DFT results

Compound	Space group	System	Functional	Total magnetic moment per atom [Bohr magnetons per atom]
MnAl	Pm-3m	+1.5% uniaxial strain along [111]	TM	0.95